DFT results

RPBE//r2SCAN+rVV10 predicts that the reaction La* + WCl6(g) → [1 W in La's place, with 3 Cl adsorbed]* + LaCl3(g) at a top La atom (originally bonded to 6 O) on clean hexagonal La2O3(0001) surface (cell area 1.20 nm²) (remark: not checked against measurements) has a calculated reaction energy of the conversion reaction of -5.18 eV.
rev-vdW-DF2//r2SCAN+rVV10 predicts that the reaction Cu* + BBr3(g) → [1 B in Cu's place, with 2 Br adsorbed]* + CuBr(g) at a top Cu atom (originally bonded to 1 O) on unpassivated Cu2O(111) surface (cell area 1.24 nm²) (remark: not checked against measurements; another spin state is close in energy; its electronic state is in doubt) has a calculated reaction energy of the conversion reaction of -2.51 eV.
HSE06-D3(BJ)//r2SCAN+rVV10 gives the reaction Cr* + NbCl5(g) → [1 Nb in Cr's place, with 2 Cl adsorbed]* + CrCl3(g) at a top Cr atom (originally bonded to 5 O) on unpassivated Cr2O3(01-12) surface (cell area 1.32 nm²) (remark: not checked against measurements) a calculated reaction energy of the conversion reaction of -1.61 eV.
r2SCAN+rVV10 predicts that the reaction Y* + B(CH3)3(g) → [1 B in Y's place]* + Y(CH3)3(g) at a top Y atom (originally bonded to 5 O) on bare bixbyite Y2O3(111) surface (cell area 1.94 nm²) (remark: not checked against measurements) has a calculated reaction energy of the conversion reaction of 6.21 eV.
r2SCAN+rVV10 gives the reaction Al* + 2 Zn(CH3)2(g) → [2 Zn in Al's place, with 1 CH3 adsorbed]* + Al(CH3)3(g) at a top Al atom (originally bonded to 3 O) on clean (0001)-oriented α-Al2O3 slab (cell area 1.37 nm²) (remark: not checked against measurements) a calculated reaction energy of the conversion reaction of 1.07 eV.